First-principles data

compound  case  method  remark  result
bare monoclinic ZrO2(-111)  ordered monolayer of the sulfonic acid C10H5F17O3S (R-SO3H → RSO3* + H*, R = 1H,1H,2H,2H-perfluorodecyl, H* on a surface anion), 3.38 molecules per nm², 3 per cell  rev-vdW-DF2  -  number of gauche defects in the tails 0 per cell; mean count of surface attachment bonds 2 per molecule; bond length ⟨r(O_mol–Zr_surf)⟩ 2.27 Å
bare Mo(110)  ordered monolayer of the carboxylic acid C12H25NO2 (R-COOH → RCOO* + ½ H2, R = 11-aminoundecyl), 4.77 molecules per nm², 1 per cell  rev-vdW-DF2  a carboxylate has bent over, and binds through its carbon too  number of gauche defects in the tails 0 per cell; mean count of surface attachment bonds 6 per molecule; bond length ⟨r(O_mol–Mo_surf)⟩ 2.17 Å; bond length ⟨r(C_mol–Mo_surf)⟩ 2.46 Å
clean GaN(101̄0)  ordered monolayer of the alcohol C18H38O (R-OH → RO* + H*, R = octadecyl, H* on a surface anion), 3.04 molecules/nm², 1 per cell  rev-vdW-DF2  -  number of gauche defects in the tails 0 per cell; mean count of surface attachment bonds 1 per molecule; O(molecule)–Ga(surface) bond length 1.85 Å
diamond(111), with one H on each top C atom  ordered monolayer of the alkyne C10H18 (C-H* + R-C≡CH → C-CH=CHR*, R = octyl), 4.56 molecules per nm², 1 per cell  rev-vdW-DF2  -  number of gauche defects in the tails 0 per cell; mean count of surface attachment bonds 1 per molecule; bond length from the molecule's C to the surface's C 1.53 Å
bare Re(0001)  ordered monolayer of the amine C8H19N (R-NH2 → RNH2*, R = octyl), 5.08 molecules per nm², 1 per cell  rev-vdW-DF2  -  number of gauche defects in the tails 0 per cell; mean count of surface attachment bonds 1 per molecule; N(molecule)–Re(surface) bond length 2.32 Å
uncovered (110) surface of TiO₂ with the rutile structure  ordered monolayer of the phosphonic acid C18H39O3P (R-PO(OH)2 → RPO3H* + H*, R = octadecyl, H* on a surface anion), 2.61 molecules/nm², 1 per cell  rev-vdW-DF2  sensitive to the slab's thickness  number of gauche defects in the tails 0 per cell; mean count of surface attachment bonds 2 per molecule; bond length ⟨r(O_mol–Ti_surf)⟩ 2.04 Å
(111) face of bare gold  ordered monolayer of the alcohol C12H26O (R-OH → RO* + ½ H2, R = dodecyl), 3.92 molecules/nm², 2 per cell  rev-vdW-DF2  without the herringbone reconstruction  number of gauche defects in the tails 0 per cell; mean count of surface attachment bonds 2 per molecule; bond length ⟨r(O_mol–Au_surf)⟩ 2.29 Å
bare w-ZnO(101̄0)  ordered monolayer of the thiol C11H24S (R-SH → RS* + H*, R = undecyl, H* on a surface anion), 4.47 molecules/nm², 3 per cell  rev-vdW-DF2  -  number of gauche defects in the tails 0 per cell; mean count of surface attachment bonds 1.67 per molecule; bond length ⟨r(S_mol–Zn_surf)⟩ 2.41 Å
clean AlN(101̄0)  ordered monolayer of the alcohol C8H18O (R-OH → RO* + H*, R = octyl, H* on a surface anion), 2.59 molecules/nm², 2 per cell  rev-vdW-DF2  -  number of gauche defects in the tails 0 per cell; mean count of surface attachment bonds 1 per molecule; bond length ⟨r(O_mol–Al_surf)⟩ 1.75 Å
(111) face of bare silver  ordered monolayer of the thiol C11H25NS (R-SH → RS* + ½ H2, R = 11-aminoundecyl), 4.63 molecules/nm², 1 per cell  rev-vdW-DF2  without the metal adatoms that real thiolates bind  number of gauche defects in the tails 0 per cell; mean count of surface attachment bonds 2 per molecule; bond length ⟨r(S_mol–Ag_surf)⟩ 2.52 Å
uncovered (110) surface of SnO₂ with the rutile structure  ordered monolayer of the phosphonic acid C8H19O3P (R-PO(OH)2 → RPO3H* + H*, R = octyl, H* on a surface anion), 4.66 molecules/nm², 2 per cell  rev-vdW-DF2  sensitive to the slab's thickness; not every molecule is bonded to the surface; a proton has passed between the heads, so the equation gives their average form  number of gauche defects in the tails 0 per cell; mean count of surface attachment bonds 1 per molecule; bond length ⟨r(O_mol–Sn_surf)⟩ 2.09 Å
clean MgO(100)  ordered monolayer of the amine C4H11N (R-NH2 → RNH2*, R = butyl), 4.55 molecules/nm², 2 per cell  rev-vdW-DF2  -  number of gauche defects in the tails 0 per cell; mean count of surface attachment bonds 1 per molecule; bond length ⟨r(N_mol–Mg_surf)⟩ 2.35 Å